The vacancy-H pair (V_O–Hᵢ) in N₂OSi₂ (Cmc2₁) (charge -2, spin 1/2, about C1 symmetry, nucleus: Si with 3 N at 1.79 to 1.83 Å and 1 Si at 2.29 Å, 2.29 Å from the atom with the most spin) was studied in HSE06 hybrid DFT, where its net spin on the atom (in its Voronoi cell) equals 0.227 electrons, its net s spin on the atom (in its PAW sphere) equals 0.013 electrons, its net p spin on the atom (in its PAW sphere) equals 0.044 electrons and its net d spin on the atom (in its PAW sphere) equals 0.023 electrons. C15 Al₂Ca was studied in RPBE (remark: not checked against measurements), where its squared Drude plasma energy equals 34.8 eV². Within PBE0-D3(BJ)//ωB97X-D3(BJ), the reaction ScCl₃(PH₃)(g) + e⁻ → ScCl₃⁻(g) + PH₃(g) (remark: not checked against measurements) is found to have a thermochemical threshold energy at 0 K of -0.91 eV. The reaction [CHO2]* + Mo(CO)6 → [CHO2]Mo(CO)5* + CO at a full inhibitor layer of HCOOH (bound by HCOOH + OH* → CHO2* + H2O; 4.1 per nm²), less one molecule per cell, on amorphous SiO2 with 4.1 OH per nm² (1.45 nm² cell) was studied in ωB97M-V//r²SCAN+rVV10 (remark: not checked against measurements; from a constrained structure, not a true saddle; one patch of a glass that a learned potential made; the slab has a lower form), where its transition-state energy (relative to the separated reactants) equals 0.63 eV and its activation barrier (from the adsorbed state) equals 1.59 eV. Within PBEsol ΔSCF on r²SCAN+rVV10 geometries, a Cl atom (in ClH2Si; bonded to Si, and to Al of the surface) of reacted SiH2Cl2 (split into ClH2Si (on Al and N) and Cl (on Al)) on clean AlN(10-10) slab (coverage 1.08 × 10¹⁴ cm⁻²) (remark: not checked against measurements; other products may be lower) is found to have a core-level Cl 2p3/2 binding-energy shift (relative to Cl bonded to Si in gaseous SiH2Cl2) of -1.46 eV. Within r²SCAN ΔSCF on r²SCAN+rVV10 geometries, a surface Zn atom (bonded to O, and to 2 N of the adsorbate; 1.5 Å above the adsorbate-free surface's top heavy atom) beside the adsorbed product of the step Hf(NMe2)3* → Hf(NMe2)2* + NMe2* (earlier: Hf(NMe2)4 dissociates at its bond to NMe2) on bare wurtzite ZnO(10-10) surface (coverage 0.75 × 10¹⁴ cm⁻²) (remark: its lab check passed, but had no case like this; the product may have lower forms) is found to have a core-level Zn 2p3/2 binding-energy shift (relative to the substrate's own line) of 1.41 eV, an initial-state part of the Zn 2p3/2 shift (relative to the substrate's own line) of 1.65 eV and a final-state (screening) part of the Zn 2p3/2 shift (relative to the substrate's own line) of -0.24 eV. Within HSE06 hybrid DFT, a Ta substitutional on Hf (TaHf) in ordered Hf₀.₅Zr₀.₅O₂ (Pc) (alloy with ordered site occupancies, energetically preferred defect structure taken separately for each charge) (remark: not checked against measurements) is found to have a transition level above valence band (+1/0) of 4.67 eV, a pressure coefficient of the transition level's height above the valence band (+1/0) of 11 meV/GPa and a pressure coefficient of the transition level's depth below the conduction band (+1/0) of 0 meV/GPa. Ir single atom on defective free-standing 1H-TaS₂ monolayer with one missing Ta atom (at its adsorption site) was studied in rev-vdW-DF2, where its Bader charge of Ir equals 0.17 e, its Hirshfeld moment of Ir equals 0.00 μB, its net spin moment equals 0 μB, its shortest Ir-S distance equals 2.27 Å and its shortest Ir-Ta distance equals 2.89 Å. Within HSE06 hybrid DFT, Pca2₁ HfO₂ with 6.25% Nb on cation sites and 3.12% N on anion sites (fully relaxed (zero stress), one Hf₃₀Nb₂O₆₂N₂ SQS realization, single ferroelectric domain, Voigt axes 1 ∥ long lattice vector and 3 ∥ P counted from fluorite) (remark: not checked against measurements) is found to have a piezoelectric constant e33 of -1.36 C/m², a piezoelectric constant e31 of -2.33 C/m², a piezoelectric constant e32 of -1.68 C/m², a piezoelectric constant e15 of -0.42 C/m² and a piezoelectric constant e24 of 0.63 C/m². Within DD-r²SCAN, a Ga substitutional on Al (GaAl) in alpha-Al₂O₃ (charge-state-specific ground-state geometry) (remark: not checked against measurements) is found to have a relaxation volume (charge +1, Fermi level at the valence band top) of 4.6 Å³ and a relaxation volume (charge +1, Fermi level at the conduction band bottom) of 12.6 Å³. Within r²SCAN+rVV10//rev-vdW-DF2, the formation of MoO(NH)(OH)* from MoO₂(NH₂)* on the Mo/N-terminated (001) surface of β-Mo₂N (remark: the same calculation in rev-vdW-DF2 missed its lab check) is found to have an activation barrier from the adsorbed reactant of 1.58 eV. Within B2GP-PLYP-D3(BJ)//ωB97X-D3(BJ), H⁺ fragment ion production via e⁻ + SnHI₃ → SnI₃ + H⁺ + 2e⁻ in the gas phase (remark: not checked against measurements) is found to have a thermochemical threshold energy at 0 K of 16.11 eV. gaseous AsO2I (name: iododioxoarsenic) was studied in CCSD(T)//ωB97X-D3(BJ) (remark: not checked against measurements), where its vertical ionization energy equals 10.90 eV, its adiabatic ionization energy equals 10.93 eV and its adiabatic electron affinity equals 2.93 eV. Within PBEsol + defect scattering theory, a Ni substitutional on Al (NiAl) in Al₃Zr (I4/mmm) (Wyckoff position 4c (Al), D0_23 phase) (remark: not checked against measurements; may not be converged with the cell's size) is found to have a residual resistivity in the dilute limit (averaged over directions) of 13.4 μΩ cm per at.%. Within PBEsol ΔSCF on r²SCAN+rVV10 geometries, a Cl atom (in Cl2In; bonded to In, and to Ir of the surface) of reacted InCl3 (split into Cl2In (on Ir) and Cl (on Ir)) on bare Ir(111) (coverage 0.98 per nm²) (remark: not checked against measurements; other products may be lower) is found to have a core-level Cl 2p3/2 binding-energy shift (relative to Cl bonded to In in gaseous InCl3, after adding the adsorbate-free surface's work function) of -2.52 eV. The reaction 1/2 I2(g) → I(surface) on initially clean NiSi(010) (Pnma setting, b the shortest axis) after adsorption of 7.1 I/nm² (cell area 1.13 nm²) was studied in rev-vdW-DF2//r²SCAN+rVV10 (remark: not checked against measurements; a rebuilt layer, which a real surface needn't reach; the starting surface has a lower form), where its mean reaction energy (from zero up to this coverage) equals -1.44 eV and its mean reaction energy (from 3.5 per nm² up to this coverage) equals -1.33 eV.